First-principles data

Formula; Space group; System; Method; Remark; Result
Cs₂SnZn₂Te₄; #12; (010) face, 9.0 Å thick film; r²SCAN; -; electron affinity 2.7 eV
Y₇LuC₃N; #160; -; GGA-PBEsol; -; formation energy -0.6 eV/atom
Ni₃AgAl₄; #160; (11-20) face, 4.1 Å thick film; r²SCAN; doubtful: the cells may differ in a second way, such as a distortion that only some of them made, so their differences needn't come from the stated change; magnetic moment 0.3 μB/atom
GaFe₃N₄; #215; -; r²SCAN; doubtful: a missing or small moment may come from starting with too little spin, or none; "density of states within about 0.4 eV of the Fermi level 0.481 states/eV per atom; energy of mixing from GaN and FeN in the F-43m structure 208.5 meV/atom"